{"compound": "CaFeMoSb2(PO4)6", "space_group": "R3, #146", "method": "r2SCAN+U", "remark": "the magnetic order is undecided", "largest atom-resolved magnetic moment [μ_B]": 4.07, "J_s [T]": 0.05, "ferromagnetic stabilization energy relative to the lowest competing magnetic order [meV per magnetic atom]": -1.7}
{"compound": "MnCo3Al4", "space_group": "R-3m, #166", "method": "DFT (r2SCAN)", "V/N [A^3/atom]": 12}